Simulation summary

1. (101) Ag2HgGeS4 surface [I-42m, #121], terminated by a half layer of Hg over S, from the bulk band edges: r2SCAN CBM depth below vacuum 5.01 eV
2. PdAs2O6 [P-31m], (10-10) surface, ending in 2 O over As, from the bulk band edges: r2SCAN CBM depth below vacuum 7.41 eV
3. Li2SrGeS4 [I-42m, #121], substitutional Al on the Ge site (AlGe), optimal growth conditions for forming the defect: r2SCAN with HSE06 band edges defect formation energy at the valence band maximum (q = +1) 0.62 eV, defect formation energy at the valence band maximum (q = 0) 1.04 eV, defect formation energy at the valence band maximum (q = -1) 1.72 eV
4. (010) YAu3 surface [Pmmn, #59], terminated by a half layer of YAu over Au: r2SCAN E_surf 1.15 J/m2